With DFT-r2SCAN, we obtain for 4H-SiC (P63mc) with a substitutional Ga concentration of 3.0×10²¹/cm³ (6.25% of C lattice sites) (periodic supercell, dopant charge state q = 0, h site next to 4 Si, undoped r2SCAN cell parameters, site point group 3m, SOC not included) (remark: not checked against measurements; another form is close in energy, and other methods may prefer it; the valence band edge is ill-defined) a computed mean energy of the majority-spin Ga p level in the gap (above the valence band edge) of 0.30 eV, a computed bottom of the majority-spin Ga p level in the gap (above the valence band edge) of -0.81 eV, a computed top of the majority-spin Ga p level in the gap (above the valence band edge) of 0.90 eV, an in-gap Ga p-level filling (majority spin) of 100 % and a share on Ga of the majority-spin Ga p level in the gap of 31 %.